Computed values

Within CCSD(T)//ωB97X-D3(BJ), the gas-phase dissociative electron attachment e⁻ + SMe → CH3⁻ + S (parent molecule: methanethiyl radical) (remark: not checked against measurements) is found to have a thermochemical threshold energy at 0 K of 2.97 eV. the gas-phase dissociative electron attachment e⁻ + SiMe(NH2) → Si(NH2)⁻ + CH3 was studied in PBE0-D3(BJ)//ωB97X-D3(BJ) (remark: not checked against measurements; a ground state's spin is unsure), where its thermochemical threshold energy at 0 K equals 2.91 eV. Within ωB97M-V//ωB97X-D3(BJ), the gas-phase ion-pair formation e⁻ + SiCl2(OiPr) → SiCl(OiPr)⁺ + Cl⁻ + e⁻ (remark: not checked against measurements) is found to have a thermochemical threshold energy at 0 K of 7.90 eV. the gas-phase EI fragmentation pathway CF₃CHO + e⁻ → CF₃CO + H⁺ + 2e⁻ (parent molecule: trifluoroacetaldehyde) was studied in r2SCAN-D4//ωB97X-D3(BJ), where its thermochemical threshold energy at 0 K equals 17.34 eV. the gas-phase dissociative electron attachment e⁻ + Sn(NEtMe)3 → Sn(NEtMe)2 + NEtMe⁻ was studied in ωB97M-V//ωB97X-D3(BJ) (remark: not checked against measurements), where its thermochemical threshold energy at 0 K equals 0.18 eV. the gas-phase dissociative electron attachment e⁻ + RhI(CO)3 → RhI(CO)2⁻ + CO was studied in r2SCAN-D4//ωB97X-D3(BJ) (remark: not checked against measurements), where its thermochemical threshold energy at 0 K equals -0.95 eV. the gas-phase dissociative ionization e⁻ + InMe(PH3) → InMe⁺ + PH3 + 2 e⁻ was studied in PBE0-D3(BJ)//ωB97X-D3(BJ) (remark: not checked against measurements), where its thermochemical threshold energy at 0 K equals 7.46 eV. dissociative electron ionisation of an isolated C₂H₅Cl molecule into CH₂Cl⁺, neutral CH₃ and 2 outgoing electrons (parent molecule: chloroethane) was studied in r2SCAN-D4//ωB97X-D3(BJ), where its thermochemical threshold energy at 0 K equals 12.34 eV. the gas-phase dissociative ionization e⁻ + BiF3 → BiF2 + F⁺ + 2 e⁻ was studied in B2GP-PLYP-D3(BJ)//ωB97X-D3(BJ) (remark: not checked against measurements), where its thermochemical threshold energy at 0 K equals 21.75 eV. Within r2SCAN-D4//ωB97X-D3(BJ), gas-phase negative ion formation via e⁻ + TiCl(NH₂)₃ → Ti(NH₂)₃⁻ + Cl (remark: not checked against measurements; a ground state's spin is unsure) is found to have a thermochemical threshold energy at 0 K of 4.87 eV. Within r2SCAN-D4//ωB97X-D3(BJ), the gas-phase dissociative electron attachment e⁻ + Zn(CH2Ph)Cl → Zn(CH2Ph)⁻ + Cl (remark: not checked against measurements) is found to have a thermochemical threshold energy at 0 K of 3.21 eV. Within r2SCAN-D4//ωB97X-D3(BJ), the gas-phase ion-pair formation e⁻ + SnMeCl2 → SnCl2⁻ + CH3⁺ + e⁻ (remark: not checked against measurements) is found to have a thermochemical threshold energy at 0 K of 9.41 eV. the gas-phase ion-pair formation e⁻ + Re(O)Me → ReMe⁺ + O⁻ + e⁻ was studied in B2GP-PLYP-D3(BJ)//ωB97X-D3(BJ) (remark: not checked against measurements; includes a large, rough spin-orbit shift), where its thermochemical threshold energy at 0 K equals 12.43 eV. Within PBE0-D3(BJ)//ωB97X-D3(BJ), the gas-phase dissociative ionization e⁻ + i-Si4H10 → Si(SiH3)3 + H⁺ + 2 e⁻ (remark: not checked against measurements) is found to have a thermochemical threshold energy at 0 K of 17.03 eV. the EI fragmentation LiCl + e⁻ → Cl⁺ + Li + 2e⁻ in the gas phase was studied in CCSD(T)//ωB97X-D3(BJ) (remark: not checked against measurements), where its thermochemical threshold energy at 0 K equals 17.69 eV. the gas-phase dissociative ionization e⁻ + CoCp2 → CoCp + Cp⁺ + 2 e⁻ was studied in B2GP-PLYP-D3(BJ)//ωB97X-D3(BJ) (remark: not checked against measurements; a ground state's spin is unsure), where its thermochemical threshold energy at 0 K equals 11.85 eV.